First-principles data

BaSrCa2O8 (space group C2/m) by DFT-r2SCAN (remark: doubtful: the cell and its end members may not have kept one structure) => ΔH_mix relative to SrCaO₄ (C2/m) and BaCaO₄ (C2/m) 10.58 meV per atom